First-principles data

Gd16Cu15BO48 [C2/m] by DFT-r2SCAN => volumetric mass density 8.11 g/cc, decomposition energy ΔE<sub>d</sub> (compound minus competing phases) 100 meV atom⁻¹, cohesion energy 5.53 eV per atom, D(E<sub>F</sub>) 0.06 per eV per atom
CaMg<sub>2</sub>B<sub>30</sub>C<sub>6</sub>N<sub>24</sub> [P-3, No. 147] by DFT-r2SCAN => formation energy per atom -1.0 eV per atom
KIn<sub>4</sub> [I4/mmm, No. 139], (213) surface plane by DFT-r2SCAN => surface formation energy 0.5 J/m2
Fr<sub>3</sub>Ga<sub>13</sub>As<sub>10</sub> [Pm-3, No. 200], NSP calculation by r²SCAN+rVV10 => volumetric mass density 6.08 g/cc, D(E<sub>F</sub>) 0.035 per eV per atom
germanium oxide [P2/m, No. 10], Ag interstitial by DFT-r2SCAN => relaxation volume of one Ag interstitial 7.7 Å^3, change in total cell magnetisation on addition of one silver atom 0.00 μ_B
VS2 [P63/mmc] by r²SCAN+rVV10 => volume per atom 17 A^3/atom
LiBiO<sub>2</sub>(OH)<sub>2</sub> [C2/m, No. 12], (100) surface plane by r²SCAN+rVV10 => surface formation energy 0.4 J/m2
B<sub>2</sub>AsP [I-42d, No. 122] by DFT-r2SCAN => high-frequency dielectric constant ε<sub>∞</sub> (r2SCAN) 9.13
RbRu<sub>2</sub>O<sub>6</sub> [Fd-3m, No. 227], neutral O vacancy, O-rich by DFT-r2SCAN => defect formation enthalpy ΔH<sub>f</sub> 0.2 eV
Ca<sub>5</sub>Sn<sub>2</sub> [Cccm, No. 66], (131) surface plane by DFT-r2SCAN => IP 2.2 eV
Sc<sub>3</sub>N<sub>2</sub>H<sub>3</sub> [R-3m, No. 166], (0001) surface plane by DFT-r2SCAN => surface formation energy 0.7 J/m2
L12 CoPd<sub>3</sub>, (111) surface plane by DFT-r2SCAN (remark: on (111), nearest to Co and Pd) => activation barrier E<sub>a</sub> for H<sub>2</sub>O(ads) dissociation calculated with the r2SCAN functional 0.88 eV, dissociative adsorption barrier of gas-phase H<sub>2</sub>O (r2SCAN) 0.31 eV, E<sub>ads</sub>(dissociated H<sub>2</sub>O, adjacent fragments, r2SCAN) -0.44 eV, transition-state (TS) energy for H<sub>2</sub>O splitting at the r2SCAN level 0.31 eV